compound; space group; case; method; remark; result; expt.
rutile magnesium fluoride; P42/mnm, no. 136; -; PBE+U; -; "lowest zone-center optical phonon frequency (negative if imaginary) 90.96 cm^-1; mean clamped-ion dielectric constant 1.971; mean long-wavelength refractive index 1.404; double refraction (ne − no) 0.012"; electronic permittivity 1.91 (rutile), refractive index 1.38 (at 500 nm), size of the birefringence 0.012 (single crystal, green light, optically positive)
NaSn3; Pm-3m; -; PET-MAD-S 1.6 (machine-learned potential); -; lowest zone-center optical phonon frequency (negative if imaginary) -40.45 cm^-1; -
rhombohedral ScGaO3; R32, no. 155; keeping the InGaO3 lattice; PBE; -; lowest zone-center optical phonon frequency (negative if imaginary) 136.3 cm^-1; -
CaPd2Si2; I4/mmm; -; PET-OMAD-S (machine-learned potential); -; lowest zone-center optical phonon frequency (negative if imaginary) 119.5 cm^-1; -
cubic PbSi5N8; F-43m, no. 216; -; PET-OMAD-S (machine-learned potential); -; lowest zone-center optical phonon frequency (negative if imaginary) 187.8 cm^-1; -
trigonal IrRhNiAl3; P3m1, no. 156; -; SevenNet-0 (machine-learned potential); -; lowest zone-center optical phonon frequency (negative if imaginary) 91.31 cm^-1; -
MgZnO2; P4mm; +1.5% uniaxial strain along [001]; PBEsol; -; "lowest zone-center optical phonon frequency (negative if imaginary) 97.50 cm^-1; mean clamped-ion dielectric constant 4.225; mean long-wavelength refractive index 2.055; double refraction (ne − no) -0.023"; -
monoclinic ScCu2InO4; C2/m, no. 12; ε_[001] = +1%, uniaxial; PBEsol; -; lowest zone-center optical phonon frequency (negative if imaginary) 63.13 cm^-1; -
orthorhombic MgCdSSe; Pmm2, no. 25; -; revPBE; -; lowest zone-center optical phonon frequency (negative if imaginary) 67.25 cm^-1; -
trigonal InBNP; P3m1, no. 156; under 8 GPa pressure; PBEsol; -; lowest zone-center optical phonon frequency (negative if imaginary) 120.5 cm^-1; -
monoclinic Sr2HfTaO6; C2/m, no. 12; -; MACE-MPA-0 (machine-learned potential); -; lowest zone-center optical phonon frequency (negative if imaginary) 48.86 cm^-1; -
tetragonal IrRh; P4/mmm, no. 123; (001)-plane biaxial strain: -2.25%; PET-OMAD-S (machine-learned potential); -; lowest zone-center optical phonon frequency (negative if imaginary) 181.2 cm^-1; -
cubic BST50; Fm-3m, no. 225; -; PBEsol; -; lowest zone-center optical phonon frequency (negative if imaginary) -133.2 cm^-1; -
Bi2SeTe2; R3m; -; rev-vdW-DF2; -; lowest zone-center optical phonon frequency (negative if imaginary) 40.65 cm^-1; -
alpha-molybdenum diboride; -; -; r2SCAN; doubtful: differences from other cells or methods may come from unequal k-meshes, smearings or other settings; lowest zone-center optical phonon frequency (negative if imaginary) 283.6 cm^-1; -
trigonal Zn2NBr; P3m1, no. 156; keeping the Zn2NI lattice; PBE+D3(BJ); -; lowest zone-center optical phonon frequency (negative if imaginary) 67.46 cm^-1; -
tetragonal LaOF; P4/nmm; -; PBEsol; -; "lowest zone-center optical phonon frequency (negative if imaginary) 125.5 cm^-1; mean clamped-ion dielectric constant 3.642; mean long-wavelength refractive index 1.908; double refraction (ne − no) -0.114"; -
trigonal cadmium germanium nitride; P3m1, no. 156; -; PBEsol; -; lowest zone-center optical phonon frequency (negative if imaginary) 82.17 cm^-1; -
orthorhombic Sr2ScNbO6; Pmm2, no. 25; -; MACE-MPA-0 (machine-learned potential); -; lowest zone-center optical phonon frequency (negative if imaginary) -115.0 cm^-1; -
gallium antimonide; -; (110)-plane biaxial strain: +1.6%; LDA; -; lowest zone-center optical phonon frequency (negative if imaginary) 217.7 cm^-1; -
cubic potassium tantalum oxide; -; -; PBEsol; doubtful; lowest zone-center optical phonon frequency (negative if imaginary) 80.88 cm^-1; -
tetragonal ordered Ga0.8Al0.2As; I-4m2, no. 119; -; PET-MAD-S 1.6 (machine-learned potential); -; lowest zone-center optical phonon frequency (negative if imaginary) 61.14 cm^-1; -
2H-tungsten disulphide; -; -; r²SCAN+rVV10; -; lowest zone-center optical phonon frequency (negative if imaginary) 24.93 cm^-1; -
Al2Rh; P4/mmm; +2.25% shear strain between [100] and [001]; PBE; -; lowest zone-center optical phonon frequency (negative if imaginary) 175.7 cm^-1; -